Calculated properties

Within r2SCAN, hexagonal ZrBe2 (space group No. 191) is found to have a unscreened plasma energy of free electrons of 4.94 eV, a least unscreened plasma energy over polarisations of 4.39 eV, a lowest plasmon of 5.84 eV, a plasmonic quality −ε1/ε2 at 633 nm of 0.56, a sunlight absorbed by an opaque piece of 42 % and a daylight through a 10 nm film of 43 %.
orthorhombic Zr2Ru5Si3 (space group No. 36) was studied in r2SCAN, where its volume equals 15 Å³/atom.
orthorhombic ordered PdGe0.5Si0.5 (space group No. 26) was studied in r2SCAN, where its mean Bader charge (Pd) equals -0.48 e, its mean Bader charge (Ge) equals 0.39 e and its mean Bader charge (Si) equals 0.57 e.
monoclinic Mg2BeBr6 (space group No. 15) was studied in r²SCAN+rVV10, where its electron density of states mass equals 0.36 m_e, its effective density of conduction states at 300 K equals 5.4e+18 per cm³, its distance to the next conduction band equals 0.89 eV, its hole mass equals 4.1 m_e, its hole density of states mass equals 5.1 m_e and its effective density of valence states at 300 K equals 2.9e+20 per cm³.
rhombohedral K2Ba(CO3)2 (space group No. 166) was studied in r2SCAN, where its nearest neighbours (C–O) equals 1.29 Å, its nearest neighbours (Ba–O) equals 2.64 Å and its nearest neighbours (K–O) equals 2.89 Å.
Within r²SCAN+rVV10, monoclinic NpOBr2 (space group No. 8) is found to have a net moment of 0.0 μB/atom.
Gd3Pd7P4 (space group C2/m) was studied in r2SCAN, where its elastic constant (C11) equals 211 GPa, its elastic constant (C12) equals 105 GPa, its elastic constant (C13) equals 96.4 GPa, its elastic constant (C22) equals 193 GPa, its elastic constant (C23) equals 116 GPa and its elastic constant (C33) equals 214 GPa.
monoclinic Li5ReO5 (space group No. 12) was studied in r2SCAN, where its nearest neighbours (Li–O) equals 1.93 Å and its nearest neighbours (Re–O) equals 1.95 Å.
YScAu6 (space group Pmm2) was studied in r2SCAN, where its bulk modulus equals 122 GPa.
Within r2SCAN, rhombohedral Ag7BiF12 (space group No. 148) is found to have a mean Bader charge (Ag) of 0.92 e, a mean Bader charge (Bi) of 2.23 e and a mean Bader charge (F) of -0.72 e.
Within r2SCAN, tetragonal Ca2Pd4CuSb3 (space group No. 115) (remark: metallic, and in good metals electrons carry most of the heat) is found to have a bulk over shear modulus of 5.61, a longitudinal sound speed of 3.91 km/s, a transverse sound speed of 1.48 km/s, a mean sound speed of 1.68 km/s, a Debye temperature of 181 K and a minimum lattice thermal conductivity of 0.50 W/(m K).
Within r2SCAN, cubic Fe2IrSi (space group No. 216) is found to have a magnetisation of 1.23 T and a spin polarisation at Fermi level of 2 %.
tetragonal Rb4VSe4 (space group No. 137) was studied in r²SCAN+rVV10, where its volume equals 36 Å³/atom.
Within r2SCAN, orthorhombic Ti3SnN (space group No. 63) is found to have an elastic constant (C11) of 248 GPa, an elastic constant (C12) of 95.0 GPa, an elastic constant (C13) of 118 GPa, an elastic constant (C22) of 178 GPa, an elastic constant (C23) of 124 GPa and an elastic constant (C33) of 256 GPa.
Within r2SCAN, tetragonal KCuFeS2 (space group No. 119) is found to have a largest spin moment within a sphere of 3.09 μB.
Within r²SCAN+rVV10, monoclinic Cs2ThTe3 (space group No. 12) is found to have a field gradient Vzz (Th) of -2.18 ×10²¹ V/m², a field gradient's asymmetry (Th) of 0.48, a quadrupole coupling size (Th) of 164 MHz and a highest NQR line (Th) of 47.2 MHz.